DFT results

crystal & space group & method & result \\
\hline
Ba$_{4}$Cu$_{3}$Zn & Pmm2, orthorhombic & r2SCAN & unscreened Drude plasma energy 2.78 eV; minimum unscreened plasma energy over polarizations 2.41 eV; first (lowest) plasmon energy 6.80 eV; −Re(ε)/Im(ε) at a wavelength of 633 nm 0.75; solar absorptance of an opaque sample 40 %; daylight transmittance of a 10 nm film 46 % \\
Sc$_{4}$IrCu$_{2}$Ga & R$\bar{3}$m, rhombohedral & r2SCAN & density of states at the Fermi energy 0.55 per eV per atom \\
La$_{2}$Pd$_{4}$ZnSb$_{3}$ & P$\bar{4}$m2, tetragonal & r2SCAN & N(E$_{F}$) with SOC 0.44 per eV per atom \\
Na6ZnF8 & Fm-3m & HSE06 & calculated lowest direct bandgap 7.41 eV; calculated E$_{gap}$ with SO coupling 7.41 eV \\
K$_{2}$BeH$_{4}$ & Pnma, orthorhombic & r2SCAN & m*$_{h}$,a 1.6 m_e; hole effective mass along [010] 5.3 m_e; hole effective mass along the c axis 6.8 m_e \\
MgIr4Zn2Sn & P4/mmm & r2SCAN & electron occupation of the 5d subshell per iridium atom 8.4; centre of gravity of the occupied Ir 5d states with respect to the Fermi energy -2.49 eV; electron occupation of the 3d subshell per zinc atom 10; centre of gravity of the occupied Zn 3d states with respect to the Fermi energy -6.97 eV; electron occupation of the 5s subshell per tin atom 1.3; centre of gravity of the occupied Sn 5s states with respect to the Fermi energy -8.95 eV \\
Mn$_{2}$CrTiTe$_{6}$ & R3, rhombohedral & r²SCAN+rVV10 & absolute local spin moment on Mn including SOC 4.13 μB; absolute local spin moment on Cr including SOC 3.35 μB; absolute local spin moment on Ti including SOC 0.77 μB; total spin mag. moment incl. SO coupling 12.13 μB per formula unit \\
LaAuGe3 & I4mm & r2SCAN & mean Bader charge on lanthanum atoms 1.61 e; mean Bader charge on gold atoms -0.93 e; mean Bader charge on germanium atoms -0.23 e \\